PBEsol+D3(BJ) run on La2AgAuO4 (space group P-1), +1% uniaxial strain along [010] finished: calculated minimum direct band gap = 1.854 eV
HSE06@PBE run on MgZnSSe (space group R3m), +1% biaxial strain in the (10-10) plane finished: calculated minimum direct band gap = 2.865 eV
r2SCAN run on rhombohedral Al4C3, +1.12% shear, axes [0001] and [11-20] finished: calculated minimum direct band gap = 2.369 eV
HSE06 run on GaSiO3 (space group P-31m), +0.75% shear, axes [1-100] and [0001] finished: calculated minimum direct band gap = 5.407 eV, hole effective mass (harmonic mean over directions) = 0.590 m₀, E(ε) − E(0) = 0.100 meV per atom, σ_shear = 0.343 GPa